| compound | system | method | remark | log10 of the pre-exponential factor for the reaction from the adsorbed state in s⁻¹ at 250 °C | log10(k/s⁻¹) from the adsorbed state at 250 °C |
|---|---|---|---|---|---|
| bare Cu(111) | reaction AlMe3 → AlMe2* + Me* (AlMe3 = trimethylaluminium), 0.88 nm² cell, gas at 10 Pa | transition-state theory on r²SCAN+rVV10 | this method missed its lab check on sticking probabilities; a lower path may exist | 12.7 | 11.1 |
| bare Mo(110) | reaction [C2H3N3]* + Mo(CO)6 → [C2H3N3]Mo(CO)5* + CO at a full inhibitor layer of 1,2,4-triazole (bound by triazole → C2H3N3*; 2.6 per nm²), 1.54 nm² cell, gas at 10 Pa | transition-state theory on r²SCAN+rVV10 | not checked against measurements; from a constrained structure, not a true saddle; with estimated vibrations | 10.4 | 2.5 |
| a-SiO2 slab with 4.1 surface OH per nm² | reaction [CHO2]* + Hf(NMe2)4 → NMe2* + [CHO2]Hf(NMe2)3 (Hf(NMe2)4 = tetrakis(dimethylamido)hafnium) at a full inhibitor layer of HCOOH (bound by HCOOH + OH* → CHO2* + H2O; 4.1 per nm²), 1.45 nm² cell, gas at 10 Pa | transition-state theory on r²SCAN+rVV10 | not checked against measurements; an unconfirmed saddle; one patch of a glass that a learned potential made; the slab has a lower form; with estimated vibrations | 13.1 | 2.5 |
| amorphous HfO2 with 6.7 OH per nm² | reaction O-H* + HfCp2Me2 → O-Hf(C5H5)Me2* + CpH (HfCp2Me2 = bis(cyclopentadienyl)dimethylhafnium) at a full inhibitor layer of bis(dimethylamino)dimethylsilane (bound by SiMe2(NMe2)2 + H* → SiC4H12N* + C2H7N; 1.7 per nm²), less one molecule per cell,, 1.19 nm² cell, gas at 10 Pa | transition-state theory on r²SCAN+rVV10 | not checked against measurements; from a constrained structure, not a true saddle; one patch of a glass that a learned potential made; with estimated vibrations | 11.3 | -6.8 |
| clean W(110) | reaction Hacac → acac* + H* (by O-H scission; Hacac = acetylacetone (enol)), 1.13 nm² cell, gas at 10 Pa | transition-state theory on r²SCAN+rVV10 | this method missed its lab check on sticking probabilities; with estimated vibrations | 13.2 | 4.5 |
| clean Ru(0001) | reaction Hf(NMe2)4 → Hf(NMe2)3* + NMe2* (Hf(NMe2)4 = tetrakis(dimethylamido)hafnium) at a full inhibitor layer of N,N-dimethylaniline (bound by PhNMe2 → C8H10N* + ½ H2; 1.9 per nm²), 1.57 nm² cell, gas at 10 Pa | transition-state theory on r²SCAN+rVV10 | not checked against measurements; from a constrained structure, not a true saddle; the inhibitors move aside, over an unknown barrier; with estimated vibrations | 8.6 | -9.8 |
| a-Al2O3 slab with 7.2 surface OH per nm² | reaction HfCp(OMe)3 → Hf(C5H5)(OMe)2* + OMe* (HfCp(OMe)3 = (cyclopentadienyl)trimethoxohafnium), 1.11 nm² cell, gas at 10 Pa | transition-state theory on r²SCAN+rVV10 | this method missed its lab check on sticking probabilities; a lower path may exist; crowded by its periodic images; one patch of a glass that a learned potential made; the slab has a lower form; with estimated vibrations | 13.1 | 7.6 |
| pristine TiN(100) | reaction Ru(EtCp)(dmpd) → Ru(EtCp)* + dmpd* (Ru(EtCp)(dmpd) = (2,4-dimethylpentadienyl)(ethylcyclopentadienyl)ruthenium) at a full inhibitor layer of butylphosphonic acid (bound by BuPO3H2 → PC4H10O3* + ½ H2; 5.6 per nm²), less one molecule per cell,, 1.78 nm² cell, gas at 10 Pa | transition-state theory on r²SCAN+rVV10 | not checked against measurements; a surface atom is drawn up, over an unknown barrier; from a constrained structure, not a true saddle; its electronic state is in doubt; with estimated vibrations | 13.6 | -62.3 |
| amorphous Si3N4 with 4.3 NH2 and 4.3 NH per nm² | reaction Mo(CO)6 → MoC6O6(NH2)* (in which the surface's Si-N bond parts, with what it took from the surface in brackets) at a full inhibitor layer of 2,2,6,6-tetramethyl-3,5-heptanedione (enol) (bound by Hthd + NH2* → C11H19O2* + NH3; 1.7 per nm²), 1.16 nm² cell, gas at 10 Pa | transition-state theory on r²SCAN+rVV10 | not checked against measurements; from a constrained structure, not a true saddle; its edge-sharing tetrahedra may be unusually reactive; one patch of a glass that a learned potential made; the slab has a lower form; with estimated vibrations | 12.2 | -31.4 |